compound & symmetry & theory & enthalpy of mixing ΔH_mix from the P3m1 end members SnGe2Se2Te and SnGe2S2Te [meV per atom] \\
\hline
trigonal Ge6S5SeSn3Te3 & P31m, No. 157 & PBE & -1.854 \\